compound; symmetry; system; functional; Mn magnetic moment [μB]
Cu; Fm-3m; solute element Mn at the (111)-oriented free surface, unreconstructed vicinal (557), A-type steps, 12.4 Å terraces, Mn substituting for a surface-layer Cu atom at the step foot, one per 7.6 Å of step length; RPBE on rescaled PBEsol geometries; 3.9